Ru (ruthenium) in Fm-3m by PBEsol → max. Γ phonon freq. (computed cell) 156.4 cm-1, Poisson's ratio from the Hill-averaged bulk and shear moduli 0.251, longitudinal sound velocity vl (polycrystalline) 7.015 km/s, polycrystalline transverse sound velocity 4.044 km/s, θD from the mean sound velocity 563.1 K [lab value: Ru (P63/mmc): longitudinal speed of sound = 6530 m/s, or 6.53 km/s; Ru (hcp, P63/mmc): Poisson's ratio = 0.25, transverse speed of sound = 3740 m/s; Ru (hexagonal, P63/mmc): Debye temperature = 600 K (approximate)]